Simulation summary

Crystal & Functional & Result \\
\hline
half-Heusler ZrCoBi (110)/orthorhombic GdAlO$_{3}$ (001) interface & r2SCAN+rVV10 & work of separation W$_{sep}$ 1.51 J/m2; minimum interfacial distance 1.90 angstrom; interface dipole -0.03 eV \\
CsCl-type SmRh (100)/cubic ScSe (100) interface & r2SCAN+rVV10 & work of separation W$_{sep}$ 2.42 J/m2; minimum interfacial distance 2.41 angstrom; contact potential difference Φ(SmRh) − Φ(ScSe) 1.12 eV \\
tetragonal CuGaS$_{2}$ (110)/cubic BeSe (110) interface & r2SCAN+rVV10 & ideal work of separation 1.40 J/m2; minimum distance across the interface 2.06 angstrom; interface dipole 0.03 eV \\
cubic Rb$_{2}$Se (110)/cubic AlAs (110) interface & r2SCAN+rVV10 & work of separation W$_{sep}$ 0.73 J/m2; minimum interfacial distance 2.40 angstrom; interface dipole -2.79 eV \\